DFT results

Task: estimate the GGA-PBEsol result for Hf1 S8 Sn3 [No. 166] (+1% equibiaxial strain in (0001)).
Answer: (0001) out-of-plane strain -0.457 %

Task: estimate the rev-vdW-DF2 result for Ge2 I3 S2 Sb1 [No. 63] (at p = 1 GPa).
Answer: longest center-to-vertex distance in the I coordination polyhedron 3.342 Å and relative volume change -3.465 %

Task: estimate the revTPSS result for Hf1 Pt1 S4 [No. 10] ([001] axis strained uniaxially by -4.5%).
Answer: harmonic mean of the directional hole effective masses 0.508 m0

Q: What does r²SCAN give for O4 Ti1 W1 [No. 65] (ε_biax = +2.4% in the (001) plane, all other strains zero)?
A: The mean density of states in a window of roughly ±0.2 eV centred on E_F is 0.644 states/eV per atom.

Task: estimate the GGA-PBEsol result for ordered ZrSi0.25Ge0.75 [No. 25].
Answer: cell volume per atom 21 Å3/atom

Task: estimate the MACE-MPA-0 (machine-learned potential) result for Co4 Ir1 Si10 [No. 139].
Answer: enthalpy of formation -0.5 eV atom⁻¹

Task: estimate the MACE-MPA-0 (machine-learned potential) result for C1 Hf1 N4 Zr4 [No. 166].
Answer: bulk modulus B_0 262 GPa

Q: What does r²SCAN give for ordered Hf0.5Ti0.5O2 [No. 115] (at p = 12 GPa)?
A: The relative volume change is -5.422 %.

Task: estimate the r²SCAN result for Ta3Nb5 [Pmmm].
Answer: mean density of states in a window of roughly ±0.2 eV centred on E_F 1.385 states/eV per atom

Task: estimate the MACE-MPA-0 (machine-learned potential) result for B20 RuSi.
Answer: polycrystalline shear modulus in the Voigt-Reuss-Hill approximation 115.6 GPa, polycrystalline Young's modulus (Hill) 289.5 GPa, second-order elastic constant C11 300.0 GPa, second-order elastic constant C12 142.3 GPa and second-order elastic constant C44 149.4 GPa

Task: estimate the rev-vdW-DF2 result for Se4 Sn1 Ta1 [No. 10].
Answer: bulk modulus B_0 33 GPa

Task: estimate the GGA-PBEsol result for a 2D sheet of H2 Mg2 O3 (under an in-plane biaxial strain of +1.5%).
Answer: thickness t measured between outermost atomic centres 6.409 Å, shortest O nearest-neighbour distance 0.968 Å and longest center-to-vertex distance in the O coordination polyhedron 2.165 Å